Simulation summary

formula & symmetry & case & functional & result & experiment \\
\hline
L12 FePt$_{3}$ & - & in the unit cell of VPt$_{3}$ & GGA-PBEsol & magnetization M 1.1 Bohr magnetons per atom & unstrained FePt3 (disordered, Fm-3m): saturation moment per atom 1 μB (disordered by plastic deformation, 24.9 at.% Fe) \\
NbWS3Te & P3m1 & - & PBE+D3(BJ) & N(E) within ~0.2 eV of E$_{F}$ 0.468 states/eV per atom & - \\